Simulation summary

nickel titanium tantalum oxide Ni8Ti7TaO24 (R3, No. 146), double counting: following, kelvin: 600 by r²SCAN+DMFT at 600 K → relative change in ρ at one-tenth of the assumed scattering rate 49 %